Simulation summary

With r2SCAN+SOC, we obtain for substitutional Pb on the Sn site (next to 1 Ge and 3 Si) in ordered Si0.5Ge0.1875Sn0.3125 (P1) (1 of 10 replaced) (remark: doubtful: it includes the strain energy of another functional's geometry) a ΔE_sub of 0.6 eV.

With vdW-DF-cx, we obtain for a (100) slab of Ag6Pt5 (~9 Å thick ({211} of the parent cubic lattice)) a density of states N(E) averaged over approximately EF ± 0.2 eV of 0.733 states/eV per atom.

Calculations on CaTi2O4-type Al2MgO4 with evGW0@PBEsol yield a theoretical largest spacing between adjacent energy levels near the Fermi level of 8.229 eV and a theoretical energy gap between occupied and unoccupied states of 8.229 eV.

Calculations on the Ga2ZnAu2La(10-10) surface (P-3m1) (film 11.4 angstroms in thickness) with PET-MAD-S 1.6 (machine-learned potential) yield a specific surface energy of 1.1 J/m².

Calculations on the Ir4TiSc3(110) surface (P4/mmm) (film 6.6 angstroms in thickness) with HISS yield a workfunction of 4.3 eV.

Calculations on the AuNb3(110) surface (P4/mmm) (film 9.5 angstroms in thickness) with DFT (r2SCAN) yield a workfunction of 4.4 eV.

With DFT (PBEsol), we obtain for substitutional W on the Cr site in Cr2MnSrO8 (P-3) (1 of 6 replaced) (remark: not the ground state) a net magnetic moment of the simulation cell (spin only) of 15 μB and a highest spin moment of any atom of 3.786 μB.

Calculations on Ga3NiIr2Ti3 (P-62m) with hybrid DFT (HSE06) yield an enthalpy of formation of -0.9 eV per atom.

With AM05, we obtain for Sr2Ni3 (P-3m1) a density of states N(E) averaged over approximately EF ± 0.2 eV of 0.895 states/eV per atom.

With r2SCAN+SOC, we obtain for the NbTa2HfN4(11-20) surface (P3m1) (film 4.5 angstroms in thickness) (remark: doubtful: it includes the strain energy of another functional's geometry) a specific surface energy of 2.6 J/m².

With SevenNet-l3i5 (machine-learned potential), we obtain for substitutional Zn on the Cd site in CdY2Ge2 (P4/mbm) (1 of 6 replaced) a ΔE_sub of 0.2 eV.

With DFT (PBEsol), we obtain for the hcp Ba(10-10) surface (film 15.0 angstroms in thickness) a mean nearest-neighbour distance of 4.272 angstrom, a film thickness (nucleus to nucleus) of 12.31 angstrom and a shortest interatomic contact of 4.253 angstrom.

Calculations on Sn5Cd3Zn3GeAs12 (P1) with MACE-MPA-0 (machine-learned potential) yield a polycrystalline shear modulus in the Voigt-Reuss-Hill approximation of 19.30 GPa, a Young's modulus (Voigt–Reuss–Hill average) of 51.73 GPa, a max. Γ phonon freq. (computed cell) of 230.8 cm-1, an energy relative to the composition-weighted average of ZnCdGe2As4 and ZnCdSn2As4 in their P1 forms of 2.889 meV per atom, an isotropic Poisson ratio (VRH) of 0.340 and a longitudinal sound velocity vl (polycrystalline) of 3.872 km/s.

With hybrid DFT (HSE06), we obtain for La substituting for Hf in Hf2TiGeO8 (P2/m) (1 in 4) a theoretical largest spacing between adjacent energy levels near the Fermi level of 3.344 eV, a theoretical energy gap between occupied and unoccupied states of 3.344 eV, a net magnetic moment of the simulation cell (spin only) of 1 μB and a highest spin moment of any atom of 0.760 μB.

With BEEF-vdW, we obtain for a neutral Sc antisite on the Mg site in TiScMgS4 (Imma) (28-atom supercell, elemental reference states) (remark: doubtful: it includes the strain energy of another functional's geometry) an E_f of -0.5 eV.

Calculations on substitutional Mn on the Ni site in Ni3Sc3Mg2 (P63/mcm) (1 of 12 replaced) with hybrid DFT (HSE06) yield a ΔE_sub of 1.5 eV.